{"compound": "LiAl2VN4", "space_group": "Pmn2_1", "method": "r²SCAN", "density [g/cm³]": 3.26, "energy above competing phases [meV/atom]": 34, "cohesive energy [eV/atom]": 5.36}
{"compound": "NbOI2", "space_group": "C2", "method": "r²SCAN+rVV10", "density [g/cm³]": 5.55, "energy above competing phases [meV/atom]": -34, "cohesive energy [eV/atom]": 4.60}
{"compound": "RbNbS3", "space_group": "P6_3mc", "method": "r²SCAN+rVV10", "density [g/cm³]": 3.52, "energy above competing phases [meV/atom]": 29, "cohesive energy [eV/atom]": 4.63}
{"compound": "Ti2CdC", "space_group": "P6_3/mmc", "method": "r²SCAN+rVV10", "density [g/cm³]": 6.19, "energy above competing phases [meV/atom]": 15, "cohesive energy [eV/atom]": 5.36, "states at Fermi level [per eV per atom]": 0.45}
{"compound": "La2RuOs3", "space_group": "R-3m", "method": "PBEsol", "density [g/cm³]": 14.09, "states at Fermi level [per eV per atom]": 1.22}
{"compound": "Ba3SnN", "space_group": "Pnma", "method": "r²SCAN+rVV10", "density [g/cm³]": 5.41, "energy above competing phases [meV/atom]": 55, "cohesive energy [eV/atom]": 3.73, "states at Fermi level [per eV per atom]": 0.23}
{"compound": "Ca3HfBi5", "space_group": "P6_3/mcm", "method": "r²SCAN+rVV10", "density [g/cm³]": 8.59, "cohesive energy [eV/atom]": 3.55, "states at Fermi level [per eV per atom]": 0.519}
{"compound": "α-MgSO4", "measured": "density = 2.93 g/cm³; MgSO4 (phase not stated): cohesive energy = 2708.1 kJ/mol (enthalpy of atomisation at 298 K)", "method": "r²SCAN", "density [g/cm³]": 3.02, "energy above competing phases [meV/atom]": -79, "cohesive energy [eV/atom]": 4.79}
{"compound": "RbAsO2", "space_group": "Pbcm", "method": "r²SCAN+rVV10", "density [g/cm³]": 4.20, "energy above competing phases [meV/atom]": -46, "cohesive energy [eV/atom]": 4.08}
{"compound": "ScAuSi", "space_group": "F-43m", "method": "r²SCAN", "density [g/cm³]": 7.69, "energy above competing phases [meV/atom]": 66, "cohesive energy [eV/atom]": 4.76}
{"compound": "BaOs4P4H", "space_group": "Amm2", "system": "spin-restricted", "method": "r²SCAN", "density [g/cm³]": 8.35, "cohesive energy [eV/atom]": 5.49, "states at Fermi level [per eV per atom]": 0.377}
{"compound": "Tc", "space_group": "P-3m1", "measured": "Tc (P63/mmc): density = 11.46 g/cm³ (293 K, macroscopic)", "method": "LDA", "density [g/cm³]": 11.77, "states at Fermi level [per eV per atom]": 1.05}
{"compound": "Zr2Ge", "space_group": "I4/mcm", "method": "r²SCAN", "density [g/cm³]": 7.05, "energy above competing phases [meV/atom]": -25, "cohesive energy [eV/atom]": 5.89, "states at Fermi level [per eV per atom]": 0.45}
{"compound": "LiBe3AlS5", "space_group": "C222_1", "method": "r²SCAN", "density [g/cm³]": 2.27, "cohesive energy [eV/atom]": 4.41}
{"compound": "monoclinic Cu2SnS3", "measured": "density = 4.708 g/cm³ (monoclinic, single crystal, X-ray density)", "method": "r²SCAN+rVV10", "density [g/cm³]": 4.80, "energy above competing phases [meV/atom]": 21, "cohesive energy [eV/atom]": 3.92}
{"compound": "Na4BaAsP", "space_group": "R3m", "method": "r²SCAN+rVV10", "density [g/cm³]": 3.09, "energy above competing phases [meV/atom]": 24, "cohesive energy [eV/atom]": 2.62}
{"compound": "Hf3Nb3Sn2B", "space_group": "P-62m", "method": "r²SCAN", "density [g/cm³]": 10.39, "energy above competing phases [meV/atom]": 74, "cohesive energy [eV/atom]": 6.06, "states at Fermi level [per eV per atom]": 0.92}
{"compound": "K2Ta2WO9", "space_group": "P3m1", "method": "r²SCAN", "density [g/cm³]": 6.94, "energy above competing phases [meV/atom]": 39, "cohesive energy [eV/atom]": 6.39}
{"compound": "baddeleyite-type TiO2", "measured": "density = 4.72 g/cm³ (akaogiite); TiO2 (phase not stated): cohesive energy = 1913 kJ/mol (atomisation enthalpy at 298 K)", "method": "r²SCAN", "density [g/cm³]": 4.57, "energy above competing phases [meV/atom]": 41, "cohesive energy [eV/atom]": 6.74}
{"compound": "Gd2MgFeO6", "space_group": "R-3", "method": "r²SCAN+U", "density [g/cm³]": 7.48, "energy above competing phases [meV/atom]": 70}
{"compound": "Nb2Be", "space_group": "I4/mcm", "method": "r²SCAN", "density [g/cm³]": 7.27, "energy above competing phases [meV/atom]": 13, "cohesive energy [eV/atom]": 5.67, "states at Fermi level [per eV per atom]": 0.73}
{"compound": "Mo2Os", "space_group": "Cmcm", "method": "r²SCAN", "density [g/cm³]": 13.85, "cohesive energy [eV/atom]": 6.24, "states at Fermi level [per eV per atom]": 1.091}
{"compound": "CuMg2IBr4", "space_group": "P2_1/m", "method": "r²SCAN+rVV10", "density [g/cm³]": 4.34, "energy above competing phases [meV/atom]": 28, "cohesive energy [eV/atom]": 3.20}
{"compound": "SrPd", "space_group": "Cmcm", "method": "r²SCAN", "density [g/cm³]": 5.94, "energy above competing phases [meV/atom]": -13, "cohesive energy [eV/atom]": 3.55, "states at Fermi level [per eV per atom]": 0.24}